Calculated properties

We ran VASP (LDA) on the Hg recoil in AlAs under +2.5% strain and found that its least electron energy that displaces is 465 keV, its energy of the Frenkel pair is 4.20 eV, its barrier against return is 0.0591 eV and its pair's relaxation volume is -2.57 Å³.